Computed values

Bis(ethylcyclopentadienyl)ruthenium adsorbed on a full inhibitor layer of p-toluidine (bound by toluidine → C7H8N* + ½ H2; 1.9 per nm²) on bare Ru(0001) slab (in-plane cell area 1.57 nm²) was studied in optB88-vdW//r2SCAN+rVV10 (remark: not checked against measurements), where its molecular ΔE_ads (negative for binding) equals -1.02 eV.

(cyclopentadienyl)trimethoxohafnium adsorbed on a full inhibitor layer of butanethiol (bound by BuSH + OH* → C4H9S* + H2O; 3.3 per nm²) on amorphous HfO2 with 6.7 OH/nm² (at a gas pressure of 10 Pa, in a 1.19 nm² simulation cell) was studied in transition-state theory on r2SCAN+rVV10 (remark: not checked against measurements; one patch of a glass that a learned potential made; with estimated vibrations), where its log10 of the equilibrium site occupancy (fraction of sites) by the intact molecule at 250 °C, neglecting reactions equals -8.1.

The reaction O-H* + Si(NCO)4 → O-Si(NCO)3* + HNCO on methylated amorphous SiO2 with 2.8 Si-CH3/nm² and 1.4 OH/nm² (model of SiOCH) (at a gas pressure of 10 Pa, in a 1.45 nm² simulation cell) was studied in transition-state theory on optB88-vdW//r2SCAN+rVV10 (remark: r2SCAN+rVV10 missed its lab check on sticking probabilities; one patch of a glass that a learned potential made; the slab may have a lower form), where its Arrhenius activation energy at 250 °C, relative to the adsorbed state equals 1.34 eV, its log10 of the surface reaction rate constant relative to the adsorbed state, k in s⁻¹, T = 250 °C equals -0.1, its log10 of the backward rate constant (s⁻¹) at 250 °C equals -5.1 and its log10 of the probability of reaction per gas-surface collision at 250 °C equals -10.5.

The reaction [C6H5N]H* + Ru(EtCp)2 → [C6H5N]Ru(EtCp)* + EtCpH (Ru(EtCp)2 = bis(ethylcyclopentadienyl)ruthenium) at a full inhibitor layer of aniline (bound by aniline + OH* → C6H6N* + H2O; 2.7 per nm²), less one molecule per cell, on model native oxide of Mo: a-MoO3, 4.1 OH nm⁻² (at a gas pressure of 10 Pa, in a 1.46 nm² simulation cell) was studied in transition-state theory on HSE06-D3(BJ)//r2SCAN+rVV10 (remark: not checked against measurements; one patch of a glass that a learned potential made; other bonds change too; with estimated vibrations), where its base-10 logarithm of the per-site net rate in s⁻¹ at 150 °C, assuming no competing reactions equals -20.6, its base-10 logarithm of the per-site net rate in s⁻¹ at 250 °C, assuming no competing reactions equals -16.9 and its base-10 logarithm of the per-site net rate in s⁻¹ at 350 °C, assuming no competing reactions equals -14.4.

The reaction [C6H13BO2]* + Ru(tmm)(CO)3 → [C6H13BO2]Ru(tmm)(CO)2* + CO (Ru(tmm)(CO)3 = tricarbonyl(trimethylenemethane)ruthenium) at a full inhibitor layer of pinacolborane (bound by HBpin → HBpin*; 2.2 per nm²), less one molecule per cell, on bare TiN(100) surface (at a gas pressure of 10 Pa, in a 1.78 nm² simulation cell) was studied in transition-state theory on r2SCAN+rVV10 (remark: not checked against measurements; from a constrained structure, not a true saddle; its electronic state is in doubt; the final products' energy is unknown; with estimated vibrations), where its base-10 logarithm of the per-site net rate in s⁻¹ at 150 °C, assuming no competing reactions equals -19.5, its base-10 logarithm of the per-site net rate in s⁻¹ at 250 °C, assuming no competing reactions equals -16.2 and its base-10 logarithm of the per-site net rate in s⁻¹ at 350 °C, assuming no competing reactions equals -13.9.

The reaction Ta(NtBu)(NMe2)3 → C10H26N4Ta* + H* (by C-H scission; Ta(NtBu)(NMe2)3 = (tert-butylimido)tris(dimethylamido)tantalum) at a full inhibitor layer of aniline (bound by aniline → C6H6N* + ½ H2; 5.4 per nm²), less one molecule per cell, on bare Cu(111) slab (at a gas pressure of 10 Pa, in a 1.48 nm² simulation cell) was studied in transition-state theory on rev-vdW-DF2//r2SCAN+rVV10 (remark: not checked against measurements; with estimated vibrations), where its Arrhenius activation energy at 250 °C, relative to the adsorbed state equals 1.91 eV, its log10 of the surface reaction rate constant relative to the adsorbed state, k in s⁻¹, T = 250 °C equals -7.3 and its log10 of the probability of reaction per gas-surface collision at 250 °C equals -22.2.

The reaction HfCp(NMe2)3 → Hf(C5H5)(NMe2)2* + NMe2* (HfCp(NMe2)3 = (cyclopentadienyl)tris(dimethylamido)hafnium) on (0001)-oriented wurtzite ZnO with a hydroxyl-terminated surface carrying 5.6 bridged OH groups/nm² (in-plane cell area 1.08 nm²) was studied in optB88-vdW//r2SCAN+rVV10 (remark: r2SCAN+rVV10 missed its lab check on barriers; a lower, reacted state exists; includes a rearrangement of the surface; the adsorbed molecule has a nearly broken bond; the polar slab has an unscreened field; the saddle may be that of another motion), where its activation energy from the adsorbed state equals 0.67 eV.

Within rev-vdW-DF2//r2SCAN+rVV10, the reaction O-H* + RuO4 → O-RuO3(OH)* on hydroxylated rutile SnO2(110) surface, terminal OH density 4.7 nm⁻² and bridging OH density 4.7 nm⁻² (in-plane cell area 1.29 nm²) (remark: r2SCAN+rVV10 missed its lab check on barriers; sensitive to the slab's thickness) is found to have an activation energy from the adsorbed state of 1.09 eV and an apparent barrier (transition state vs. separated reactants) of 0.74 eV.

Tetrakis(dimethylamido)hafnium adsorbed on a full inhibitor layer of CF3C2H4SH (bound by CF3C2H4SH → C3H4SF3* + ½ H2; 6.1 per nm²), less one molecule per cell, on bare W(110) slab (at a gas pressure of 10 Pa, in a 1.48 nm² simulation cell) was studied in transition-state theory on r2SCAN+rVV10 (remark: not checked against measurements; the reference layer relaxed to a lower form; with estimated vibrations), where its log10 of the equilibrium site occupancy (fraction of sites) by the intact molecule at 250 °C, neglecting reactions equals -10.0.

Ge2H6 adsorbed on hydrogen-terminated silicon (110) surface with one H atom on each topmost Si (in-plane cell area 1.25 nm²) was studied in optB88-vdW//r2SCAN+rVV10 (remark: not checked against measurements), where its molecular ΔE_ads (negative for binding) equals -0.35 eV.

Within r2SCAN+rVV10, the reaction CHO2* + H2 → HCOOH + H* at a full inhibitor layer of HCOOH (bound by HCOOH → CHO2* + ½ H2; 7.2 per nm²) on bare Mo(110) slab (in-plane cell area 1.54 nm²) (remark: this method missed its lab check on layers' densities and losses) is found to have a reaction energy from the separated reactants to the adsorbed products of 0.46 eV, a ΔE, separated reactants → separated products of 1.76 eV and an E_des of the gaseous product of 1.29 eV.

The reaction Ru(C5H5)* + H2 → RuH* + CpH on amorphous Al2O3 (7.2 OH/nm²) after O-H* + RuCp2 → O-Ru(C5H5)* + CpH (in-plane cell area 1.11 nm²) was studied in HSE06-D3(BJ)//r2SCAN+rVV10 (remark: not checked against measurements; a lower path may exist; one patch of a glass that a learned potential made; the slab has a lower form), where its apparent barrier (transition state vs. separated reactants) equals 1.16 eV.

Within transition-state theory on optB88-vdW//r2SCAN+rVV10, the reaction N-H* + RuCp2 → N-Ru(C5H5)* + CpH (RuCp2 = bis(cyclopentadienyl)ruthenium) on β-Si3N4(0001) covered with Cl (6.0 nm⁻²) and NH (6.0 nm⁻²) (at a gas pressure of 10 Pa, in a 1.50 nm² simulation cell) (remark: r2SCAN+rVV10 missed its lab check on sticking probabilities; a higher saddle may lie on the way) is found to have an Arrhenius activation energy at 250 °C, relative to the adsorbed state of 4.50 eV, a log10 of the surface reaction rate constant relative to the adsorbed state, k in s⁻¹, T = 250 °C of -30.7 and a log10 of the probability of reaction per gas-surface collision at 250 °C of -42.6.

Within r2SCAN+rVV10, the reaction O-H* + MoO2Cl2 → O-MoO2Cl* + HCl at a full inhibitor layer of 3-hexyne (bound by hexyne + H* → C6H11*; 2.8 per nm²), less one molecule per cell, on native cobalt oxide, modelled as wurtzite CoO(0001) with 5.7 bridging OH/nm² (in-plane cell area 1.40 nm²) is found to have a partial charge of the reacting O atom at the transition state from Bader analysis of -1.12 e, a partial charge of the reacting H atom at the transition state from Bader analysis of 0.51 e, a partial charge of the reacting Mo atom at the transition state from Bader analysis of 2.63 e and a partial charge of the reacting Cl atom at the transition state from Bader analysis of -0.61 e.

The reaction Ru(cymene)(chd·H)* + H2 → Ru(chd·H)(H2)* + cymene (with the co-reactant's H-H bond parted) on AlN(0001), with NH2 on three in four of the top Al atoms and NH3 on the rest, carrying the product of N-H* + Ru(cymene)(chd) → N-Ru(cymene)(chd·H)* (in-plane cell area 1.00 nm²) was studied in HSE06-D3(BJ)//r2SCAN+rVV10 (remark: not checked against measurements; a lower path may exist; a structure isn't fully relaxed; crowded by its periodic images; the ligand could probably leave far faster unaided; the polar slab has an unscreened field; the precursor's own reaction is doubtful; the reference surface relaxed to a lower form), where its largest step barrier relative to a minimum on the path equals 0.15 eV.

The reaction [C4H9S]* + Ru(EtCp)2 → EtCp* + [C4H9S]Ru(EtCp) (Ru(EtCp)2 = bis(ethylcyclopentadienyl)ruthenium) at a full inhibitor layer of butanethiol (bound by BuSH + OH* → C4H9S* + H2O; 5.8 per nm²) on hexagonal La2O3(0001) surface with a hydroxyl density of 10.0 OH/nm² (in-plane cell area 1.20 nm²) was studied in HSE06-D3(BJ)//r2SCAN+rVV10 (remark: not checked against measurements; crowded by its periodic images; from a constrained structure, not a true saddle; the slab has a lower form; the surface has many forms, and lower ones may exist), where its activation energy from the adsorbed state equals 10.90 eV.